DFT-HSE06 gives an O dangling bond (backed by one Si) with added H near the interface of SiO2 on Si(001) (model 4) (depth in a-SiO₂ = 3.1 Å, relative to interface 2) (remark: one site in one model; a lower structure may be missing; this method missed its lab check) a binding energy (positive if bound) relative to interstitial H 4.5 Å into the amorphous SiO2 (Fermi level at the VBM of Si) of 2.82 eV, a binding energy (positive if bound) relative to interstitial H 4.5 Å into the amorphous SiO2 (Fermi level at mid-gap of Si) of 2.82 eV and a binding energy (positive if bound) relative to interstitial H 4.5 Å into the amorphous SiO2 (Fermi level at the CBM of Si) of 2.62 eV.